Q: What does r²SCAN ΔSCF on r²SCAN+rVV10 geometries give for a surface O atom (bonded to Zn and Ga, and to Ta of the adsorbate; 0.2 Å below the adsorbate-free surface's top heavy atom) beside reacted Ta(NMe2)5 (turned into C10H31N5Ta (with H from the slab, on Ga and O)) on a-InGaZnO4 (6.9 OH/nm²) (adsorbed at a surface density of 0.86 × 10¹⁴ per cm²) (remark: its lab check passed, but had no case like this; one small patch, and a learned potential made the glass; the surface is metastable, as it has a lower form; other products may be lower)?
A: The O 1s core ionization energy (relative to the vacuum level of the surface with no adsorbate, calibrated using one experimental peak) is 534.88 eV, the XPS chemical shift of O 1s from the substrate component is 0.33 eV, the O 1s initial-state shift vs. the substrate line is 0.37 eV and the core-hole screening contribution to the O 1s BE shift relative to the substrate signal is -0.04 eV.

Q: What does r²SCAN + dilute-defect thermodynamics with r²SCAN vibrations give for Al_Zr in Al3Zr (zirconium trialuminide) [#221] (remark: not checked against measurements)?
A: The log10 ceq (per lattice site) at 400 °C, stoichiometric composition is -11.9, the log₁₀ of the thermal-equilibrium defect concentration per lattice site at 400 °C for an 0.2 at.% Al excess is -7.8 and the log₁₀ of the thermal-equilibrium defect concentration per lattice site at 400 °C for an 0.2 at.% Zr excess is -16.2.

Task: estimate the ωB97M-V//r²SCAN+rVV10 result for imidazole adsorbed on amorphous SiO2 with 4.1 Si-CH3 per nm² (coverage 0.69 per nm², intact) (remark: not checked against measurements; one small patch, and a learned potential made the glass).
Answer: adsorption energy (negative if bound) -0.79 eV

Q: What does scalar-relativistic r²SCAN give for an isolated neutral S–W atom pair (lowest-energy spin-unrestricted solution found)?
A: The ⟨S²⟩ value at R = 2 Å is 6.05.

Q: What does optB88-vdW//r²SCAN+rVV10 give for the reaction triazole → C2H2N3* + H* (by N-H scission; triazole = 1,2,4-triazole) on bare tungsten(110) (cell footprint 1.13 nm²) (remark: not checked against measurements)?
A: The E(adsorbed products) − E(separated reactants), with the surface annealed is -2.36 eV.

Task: estimate the B2GP-PLYP-D3(BJ)//ωB97X-D3(BJ) result for the gas-phase ion-pair formation e⁻ + AlEtCl → AlEt⁺ + Cl⁻ + e⁻ (remark: not checked against measurements).
Answer: reaction threshold energy from thermochemistry at 0 K 7.55 eV

Q: What does r²SCAN + T-matrix and Boltzmann transport give for B_Ge in α-germanium (defects of charge -1, ignoring scattering from mobile carriers) (remark: this method missed its lab check on dopants that give free carriers)?
A: The n_defect for a 10% reduction in κL at 300 K is 3.4e+19 per cm³ and the n_defect for a 50% reduction in κL at 300 K is 6.6e+20 per cm³.

Q: What does r²SCAN+rVV10 give for the reaction HCl(g) → HCl(surface, split or whole) on HCl-modified α-Al2O3(0001) (7.3 molecules/nm² adsorbed on the bare surface) (simulation cell with a 1.37 nm² cross-section parallel to the surface) (remark: not checked against measurements; a rebuilt layer, which a real surface needn't reach)?
A: The avg. reaction energy, zero to current coverage is -1.58 eV and the mean differential reaction energy over the coverage step from 5.1 per nm² to this coverage is -0.39 eV.

Q: What does r²SCAN+rVV10 give for a free-standing (110) film of 8 cation layers cut from monoclinic (P21/c) HfO2 (with 2 H2O taken up on each face per 38 Å² cell) (remark: not checked against measurements)?
A: The effective CN in cation plane 1, numbered from the surface inward and averaged over both faces is 6.4, the effective CN in cation plane 2, numbered from the surface inward and averaged over both faces is 6.9, the effective CN in cation plane 3, numbered from the surface inward and averaged over both faces is 6.7 and the effective CN in cation plane 4, numbered from the surface inward and averaged over both faces is 6.75.

Q: What does rev-vdW-DF2//r²SCAN+rVV10 give for the reaction Hf(HCOO)2* + F* + HCOOH(g) → Hf(HCOO)3* + HF(g) at a top Hf atom (originally bonded to 6 F) on HfF4(100) (1.52 nm² cell) (remark: not checked against measurements)?
A: The ligand uptake energy (negative = exothermic) is -0.32 eV.

Q: What does r²SCAN+rVV10 give for one triplet O2 molecule in fluorosilicate glass (SiOF) with 7% F (modelled as Si36F8O68) (at one cell's bottleneck, in a ring of 11 Si and 11 O atoms, centred 2.22 Å from the nearest atom of the undisturbed glass, closest contact O to O 2.60 Å) (remark: the glass is a bond-switching model; the search can miss sites where the gas takes an electron or reacts)?
A: The hop length is 4.4 Å, the net displacement of the most displaced host atom in the barrier-crossing event is 0.6 Å, the single-hop migration barrier from the shallower site (coarser settings) is 0.01 eV and the Em of that single hop from its lower-energy site (coarser settings) is 0.59 eV.

Task: estimate the r²SCAN+rVV10 result for an isolated Mo adatom on Cu(110) under 1.5% biaxial compressive strain (remark: the adatom is metastable, as it's lower once it enters or rearranges the surface; functionals disagree on its spin).
Answer: energy change when the adatom swaps with a surface atom -0.324 eV

Task: estimate the r²SCAN on HSE06 geometries result for Si_i in diamond cubic silicon [#227] (charge -1, spin 1/2, about C2v symmetry, nucleus: Si with 4 Si at 2.29 to 2.46 Å, part of the defect and with the most spin, mean of 2 alike) (remark: probably depends on the cell's size; sensitive to the k-mesh).
Answer: Voronoi atomic spin population ρ 0.133 electrons

Task: estimate the DD-RSH-CAM result for Fe_In in In3AlAs4 [#215] (atomically ordered alloy).
Answer: shortest Fe–As separation, defect charge 0 2.49 Å, Δr(Fe) from the lattice site, q = 0 0.01 Å, shortest Fe–As separation, defect charge -1 2.53 Å and Δr(Fe) from the lattice site, q = -1 0.00 Å

Task: estimate the CCSD(T)//ωB97X-D3(BJ) result for the gas-phase dissociative ionization e⁻ + TaCl(OEt) → TaCl + OEt⁺ (rearranged) + 2 e⁻ (remark: not checked against measurements; a ground state's spin is unsure).
Answer: reaction threshold energy from thermochemistry at 0 K 11.79 eV

Task: estimate the r²SCAN result for an O atom (bonded to 2 Ga and 1 Zn; 3.44 Å from the defect) at an O vacancy (charge +2; the missing O was bonded to 1 Ga and 2 Zn; nearest metals Ga at 1.8 Å, Zn at 2.1 Å, Zn at 2.2 Å, Ga at 3.2 Å and Zn at 3.5 Å) in amorphous GaZnO_x (Ga/Zn = 1/1) (remark: not checked against measurements; a learned potential made the glass; without the cell's charged background, about 0.2 eV higher per unit of positive charge; with the core hole its sign may differ).
Answer: ΔEB(O 1s, initial state) with respect to the pristine-film O average -0.40 eV and defect-induced initial-state shift in the O 1s binding energy of the same atom -0.01 eV

Q: What does LAK on r²SCAN geometries give for a Ga atom (neighbours O at 1.87, 1.90 and 1.90 Å; H at 1.72 Å; nearest metal Ga at 2.89 Å; 1.57 Å from the defect) at an O vacancy holding one H (charge 0; as H on metal; the missing O was bonded to 3 Ga; nearest metals Ga at 1.6 Å, Ga at 2.0 Å, Ga at 2.1 Å, Ga at 3.3 Å and Ga at 3.4 Å) in Ga2O3 with an amorphous structure (remark: a learned potential made the glass; this form is never the stable one in HSE06)?
A: The s contribution to the local spin moment in the PAW sphere is 0.028 electrons, the spin-up minus spin-down p occupancy of the atom's PAW sphere is 0.029 electrons and the spin-up minus spin-down d occupation in the atom's PAW sphere is 0.015 electrons.

Q: What does ωB97M-V//r²SCAN+rVV10 give for (tert-butyl)phosphine adsorbed on a-Si2N2O with NH2, OH and NH surface densities of 1.7, 3.4 and 3.4 nm⁻² (cell footprint 1.18 nm²) (remark: not checked against measurements; one patch of a glass that a learned potential made; the slab has a lower form)?
A: The energy change on adsorption of the intact molecule (negative if bound) is -0.58 eV.

Task: estimate the optB88-vdW//rev-vdW-DF2 result for the reaction Ru(dmpd)* + O* → Ru* + CH3C(CH2)CHC(CH2)(CH3)O* on Ru(10-15) (dmpd: 2,4-dimethylpentadienyl) (remark: this method puts whole depositions too far uphill).
Answer: surface reaction energy ΔE, each adsorbate in its own cell 1.60 eV

Q: What does r²SCAN+rVV10 give for a full inhibitor layer of chlorotrimethylsilane (bound by SiMe3Cl → SiC3H9* + Cl*) on bare Mo(110) (1.54 nm² cell, 2.0 molecules per nm²) (remark: this method missed its lab check on layers' densities and losses; its electronic state is in doubt)?
A: The mean reaction energy, ΔE_rxn, per molecule is -2.65 eV and the reaction energy for returning the most weakly bound molecule to the layer is -2.66 eV.

Q: What does PBEsol give for monoclinic (P21/c) ZrO2 with S on 6.25% of the anion sites (relaxed lattice, Zr32O60S4 simulation cell) (remark: not checked against measurements)?
A: The ε∞ (mean) is 5.91.

Q: What does ωB97M-V/SMD//B3LYP-D4 give for the second intermediate in the aqueous cleavage of the Si-O bond of SiH2(SiH3)-OH (a cluster model of silicon) by HF (3 further explicit waters, etchant at 1 mol/L, associative path; at this point: adduct)?
A: The Wiberg bond index of the Si–O bond to the leaving group is 0.24, the intrinsic atomic orbital partial charge on the central silicon atom is 0.90 e, the IAO charge on the leaving O is -0.75 e and the bond order (Wiberg) of the new Si–F linkage is 0.50.

Task: estimate the r²SCAN+rVV10 on rescaled r²SCAN geometries result for O bound to the Si vacancy in TiSi2 (titanium disilicide) [#63] (lowest in energy of the symmetry-distinct Si sites, O coordination: 1 Si + 2 Ti) (remark: not checked against measurements).
Answer: interstitial O–vacancy binding energy without zero-point correction (positive = attractive) 1.21 eV and vacancy trap binding energy for the oxygen interstitial (attraction positive, r2SCAN ZPVE included) 1.23 eV

Q: What does r²SCAN + Boltzmann transport give for anti-NiAs-type rhodium monoboride (remark: this method missed its lab check)?
A: The phonon-limited electrical resistivity along a at 295 K is 8.57 μΩ·cm, the electron-phonon resistivity at 295 K along [001] is 5.63 μΩ·cm and the directionally averaged electron-phonon resistivity at 295 K is 7.30 μΩ·cm.